Crystal  Symmetry  Functional  Result
Sn2PtS4Se2  P-3m1  rev-vdW-DF2  a-axis lattice constant 3.705 Å; lattice parameter c 16.89 Å
PbSnI4  P2/m  PBE+D3(BJ)  a-axis lattice constant 6.964 Å; lattice constant b 4.509 Å; lattice parameter c 7.812 Å; density 5.642 g/cm3; avg. NN distance rNN 3.197 Å; conventional unit cell angle β 90.00 degrees